Calculated properties

InPt3Sb (P-6m2)
functional: MACE-MPA-0 (machine-learned potential)
lowest ω_opt(Γ) (< 0 if imaginary): 42.69 cm-1